DFT results

When hcp yttrium (pressure: 4.5 GPa) is calculated with GGA-PBE, the N(E) within ~0.2 eV of E_F is 1.902 states/eV per atom.
When ordered Sn0.375Ge0.375Si0.25 (#156) (ε_biax = -0.5% in the (11-20) plane) is calculated with GGA-PBE, the N(E) within ~0.2 eV of E_F is 0.065 states/eV per atom.
We ran GGA-PBE on a sheet of NiO (-0.75% biaxial strain in its plane) and found that its N(E) within ~0.2 eV of E_F is 0.685 states/eV per atom, its degree of spin polarisation around E_F is -36.38 % and its maximum local spin moment is 0.841 Bohr magnetons.
When La3Si2 (#127) is calculated with optB86b-vdW, the N(E) within ~0.2 eV of E_F is 1.104 states/eV per atom.
We ran GGA-PBEsol on hexagonal niobium disilicide and found that its N(E) within ~0.2 eV of E_F is 0.391 states/eV per atom.
When NiAl3 (P-6m2) is calculated with GGA-PBE, the N(E) within ~0.2 eV of E_F is 0.408 states/eV per atom and the mean carrier speed at the Fermi energy is 5.916 10⁵ m/s.
When PtGe2Se3 (Immm) is calculated with GGA-PBEsol, the N(E) within ~0.2 eV of E_F is 0.367 states/eV per atom.
When CPbSiSn (#156) is calculated with optB88-vdW (remark: doubtful: the average over energy may be far from the value at the Fermi level itself, and can even change the other way), the N(E) within ~0.2 eV of E_F is 0.298 states/eV per atom.